Calculated properties

## Hf1 Mg1 Rh2 [P4/mmm, #123]
r²SCAN results
nearest neighbours (Hf–Rh): 2.74 Å
nearest neighbours (Mg–Rh): 2.76 Å

## Pd2InSb [P21/c]
r²SCAN results
nearest neighbours (Pd–Sb): 2.65 Å
nearest neighbours (Pd–In): 2.69 Å

## Al1 Mo4 Ti1 [C2/m, #12]
r²SCAN results
nearest neighbours (Mo–Mo): 2.61 Å
nearest neighbours (Ti–Mo): 2.72 Å
nearest neighbours (Mo–Al): 2.75 Å

## Fr1 K1 Te5 [Cm, #8]
r2SCAN+rVV10 results
nearest neighbours (Te–Te): 2.79 Å
nearest neighbours (K–Te): 3.74 Å
nearest neighbours (Fr–Te): 3.79 Å

## NbMnCo [Imma]
r²SCAN results
nearest neighbours (Mn–Mn): 2.39 Å
nearest neighbours (Mn–Co): 2.42 Å
nearest neighbours (Nb–Co): 2.81 Å

## As2 Ru3 V2 [R3m, #160]
r²SCAN results
nearest neighbours (Ru–As): 2.46 Å
nearest neighbours (V–Ru): 2.47 Å

## As4 Mg3 Rb2 Sn1 [Cm, #8]
r2SCAN+rVV10 results
nearest neighbours (Mg–As): 2.57 Å
nearest neighbours (Sn–As): 2.61 Å
nearest neighbours (Rb–As): 3.42 Å

## Ni1 O4 Rb1 V1 [R-3, #148]
r2SCAN+U results
nearest neighbours (V–O): 1.69 Å
nearest neighbours (Ni–O): 2.06 Å
nearest neighbours (Rb–O): 2.90 Å

## Ca1 Pt2 Sn2 [P2₁/m, #11]
r²SCAN results
nearest neighbours (Pt–Sn): 2.62 Å
nearest neighbours (Ca–Pt): 3.01 Å

## C₆H₁₁N₂O₄P [P-1, #2]
r2SCAN+rVV10 results
nearest neighbours (H–O): 1.01 Å
nearest neighbours (H–N): 1.02 Å
nearest neighbours (C–H): 1.08 Å
nearest neighbours (C–C): 1.39 Å
nearest neighbours (P–O): 1.51 Å

## NbSn [P213]
r²SCAN results
nearest neighbours (Nb–Sn): 2.76 Å

## Co1 P1 Pt1 [F-43m, #216]
r²SCAN results
nearest neighbours (Co–P): 2.36 Å
nearest neighbours (Pt–P): 2.36 Å

## Au1 Ce2 P3 [Pnma, #62]
r²SCAN results
nearest neighbours (P–P): 2.18 Å
nearest neighbours (Au–P): 2.46 Å
nearest neighbours (Ce–P): 2.90 Å

## Ag1 Y1 Zn2 [Fm-3m, #225]
r²SCAN results
nearest neighbours (Ag–Zn): 2.87 Å
nearest neighbours (Y–Zn): 2.87 Å

## N1 P3 S3 Sc8 [R-3m, #166]
r²SCAN results
nearest neighbours (Sc–N): 2.32 Å
nearest neighbours (Sc–P): 2.55 Å
nearest neighbours (Sc–S): 2.62 Å

## Mg1 P6 Pt4 [C2/c, #15]
r²SCAN results
nearest neighbours (P–P): 2.16 Å
nearest neighbours (Pt–P): 2.34 Å
nearest neighbours (Mg–Pt): 2.75 Å

## C1 Si2 Sr2 Tc2 [C2/m, #12]
r²SCAN results
nearest neighbours (Tc–C): 1.91 Å
nearest neighbours (Tc–Si): 2.40 Å
nearest neighbours (Sr–C): 2.88 Å

## Ag2 Nb3 [I4/mmm, #139]
r²SCAN results
nearest neighbours (Ag–Ag): 2.80 Å
nearest neighbours (Nb–Nb): 2.81 Å

## C₁₂H₁₂Cl₃NO₂ [P-1, #2]
r2SCAN+rVV10 results
nearest neighbours (C–H): 1.08 Å
nearest neighbours (C–O): 1.21 Å
nearest neighbours (C–C): 1.34 Å
nearest neighbours (C–N): 1.35 Å
nearest neighbours (C–Cl): 1.70 Å

## Al8 Rh4 Ti3 [Fm-3m, #225]
r²SCAN results
nearest neighbours (Rh–Al): 2.48 Å
nearest neighbours (Ti–Rh): 2.53 Å

## Au1 Cs1 Hg1 S2 [Cmme, #67]
r2SCAN+rVV10 results
nearest neighbours (Au–S): 2.31 Å
nearest neighbours (Hg–S): 2.62 Å
nearest neighbours (Cs–S): 3.55 Å

## Au1 Ca1 La2 [Cmcm, #63]
r²SCAN results
nearest neighbours (La–Au): 3.03 Å
nearest neighbours (Ca–Au): 3.26 Å

## Cl6 Mg1 Np1 Tl1 [P-31c, #163]
r2SCAN+rVV10 results
nearest neighbours (Mg–Cl): 2.51 Å
nearest neighbours (Np–Cl): 2.75 Å
nearest neighbours (Tl–Cl): 3.15 Å

## Cd1 O4 Pu1 [Cmmm, #65]
r²SCAN results
nearest neighbours (Pu–O): 1.90 Å
nearest neighbours (Cd–O): 2.21 Å